compound & space group & case & method & remark & result \\
\hline
orthorhombic calcium iridium platinum germanide (Ca2IrPtGe4) & Amm2 & 193Ir Mössbauer resonance & DFT (r2SCAN) & - & iridium isomer shift referenced to metallic iridium 0.11 mm/s \\
SrGa2O4 & P21 & - & DFT (r2SCAN) & - & DOS effective mass md* of the conduction band 0.38 m_0; effective density of states for electrons at room temperature 5.8e+18 per cm³; energy difference between the first and second conduction bands 2.07 eV; mh* 6.4 m_0; hole DOS effective mass 5.6 m_0; valence-band effective DOS at room temperature 3.3e+20 per cm³ \\
monoclinic intermetallic Pt8Zn2Ga & C2/m & - & DFT (r2SCAN) & - & average net Bader charge per Pt atom -0.31 e; average net Bader charge per Zn atom 0.74 e; average net Bader charge per Ga atom 0.97 e \\
rhombohedral rubidium neptunium plutonium selenide (Rb4Np3PuSe8) & R-3m & - & r2SCAN+rVV10 & - & magnetic moment per atom 1.06 μB per atom \\
orthorhombic lanthanum copper silicide (LaCu3Si) & Cmcm & - & DFT (r2SCAN) & - & resistivity × MFP, worst axis 21.4 ×10⁻¹⁶ Ω m² \\
cubic intermetallic MgNbCoIr & F-43m & - & DFT (r2SCAN) & - & ΔEf -0.39 eV atom⁻¹ \\
monoclinic intermetallic Y2PdSn & P2_1/m & - & DFT (r2SCAN) & metallic, and in good metals electrons carry most of the heat & B/G 2.13; speed of sound (longitudinal) 4.34 km s⁻¹; transverse acoustic velocity 2.33 km s⁻¹; average speed of sound 2.61 km s⁻¹; Debye temperature (ΘD) 264 K; κ_min 0.58 W/mK \\
Cs6ZnS4 & P63mc & - & r2SCAN+rVV10 & - & volume 35.9 Å³ per atom \\
CsKPuBr6 & Cc & - & r2SCAN+U & - & magnitude of e²qQ/h at the K site 0.451 MHz; highest nuclear quadrupole resonance frequency of potassium 0.236 MHz \\
monoclinic C13H14Cl2N4OZn & P2/c & - & hybrid DFT (HSE06) & - & theoretical band gap 4.61 eV \\
monoclinic scandium cobalt carbide (ScCoC) & C2/m & - & DFT (r2SCAN) & - & theoretical band gap 0.00 eV \\
NaLa2TaO6 & P21/c & - & DFT (r2SCAN) & - & O 2p orbital occupancy per atom 4.9; occupied O 2p band center relative to the valence band maximum -1.62 eV \\
triclinic C16H11F3O & P-1 & - & r2SCAN+rVV10 & - & C 2p orbital occupancy per atom 2.7; occupied C 2p band center relative to the valence band maximum -4.60 eV; H 1s orbital occupancy per atom 0.7; occupied H 1s band center relative to the valence band maximum -5.44 eV; O 2p orbital occupancy per atom 4.6; occupied O 2p band center relative to the valence band maximum -2.70 eV \\
KSmIn2Br6 & R3 & - & r2SCAN+rVV10 & 4f levels left out & distance to the convex hull 69 meV atom⁻¹; crystal density 4.09 g/cm3 \\
Ti4SnP2S & P-6m2 & - & DFT (r2SCAN) & - & average net Bader charge per Ti atom 1.43 e; average net Bader charge per Sn atom -0.89 e; average net Bader charge per P atom -1.74 e; average net Bader charge per S atom -1.34 e \\
LaIrPd & Imma & - & DFT (r2SCAN) & - & shear modulus 45.5 GPa; Young modulus 124 GPa; Poisson's ratio ν 0.36; crystal density 12.5 g/cm3; bulk modulus 149 GPa; universal anisotropy index A^U 0.51 \\
rhombohedral lithium thallium molybdenum chloride (LiTl2MoCl6) & R-3m & - & hybrid DFT (HSE06) & - & largest magnitude of the magnetisation integrated over one Mo-centred atomic sphere 2.07 μ_B \\
orthorhombic intermetallic Ru5AuAl6 & Immm & - & DFT (r2SCAN) & metallic, and in good metals electrons carry most of the heat & B/G 1.74; speed of sound (longitudinal) 6.47 km s⁻¹; transverse acoustic velocity 3.69 km s⁻¹; average speed of sound 4.10 km s⁻¹; Debye temperature (ΘD) 512 K; κ_min 1.4 W/mK \\
cubic intermetallic HfTiCuZn & F-43m & - & DFT (r2SCAN) & - & R(450 nm) 43 %; R(550 nm) 41 %; R(633 nm) 49 %; R(650 nm) 51 % \\
trigonal CrBaIO6 & P312 & - & DFT (r2SCAN) & - & distance to the convex hull 85 meV atom⁻¹; cohesive energy of the solid 4.36 eV atom⁻¹; crystal density 5.10 g/cm3; ΔHf (incl. SOC) -1.705 eV atom⁻¹ \\
trigonal ytterbium ruthenium oxide (YbRu2O6) & P-31m & - & DFT (r2SCAN) & - & average Bader volume per Yb atom 12.8 Å^3; average Bader volume per Ru atom 10.1 Å^3; average Bader volume per O atom 12.6 Å^3 \\
tetragonal ThCs2I2Br4 & I4/mmm & - & r2SCAN+rVV10 shifted to the HSE06 gap & - & refractive index n (λ → ∞) 1.88; high-frequency dielectric constant 3.52; refractive index at 589 nm 1.93; double refraction at long wavelengths 0.040; birefringence (λ = 589 nm) 0.051; νd 23 \\
SrCa3Ga4 & P4/mmm & - & DFT (r2SCAN) & - & nearest-neighbour Ca–Ga distance 3.12 angstrom; nearest-neighbour Sr–Ga distance 3.31 angstrom \\
monoclinic Sc4Se5S & C2/m & - & DFT (r2SCAN) & - & 11 component of the elastic stiffness tensor in Voigt notation 115 GPa; 12 component of the elastic stiffness tensor in Voigt notation 28.9 GPa; 13 component of the elastic stiffness tensor in Voigt notation 30.8 GPa; 22 component of the elastic stiffness tensor in Voigt notation 118 GPa; 23 component of the elastic stiffness tensor in Voigt notation 24.9 GPa; 33 component of the elastic stiffness tensor in Voigt notation 75.1 GPa \\